crystal; space group; case; functional; result
Ge11Si; P1; -; DFT (PBE); "cell length a 4.066 angstrom; unit cell dimension b 7.023 angstrom; length of lattice vector c 10.73 angstrom"
Sn2Se3S; -; vanadium atom occupying a Sn lattice site (next to 6 Se) in a sheet, 1 in every 12 substituted; r2SCAN meta-GGA; largest on-site spin moment 1.238 μ_B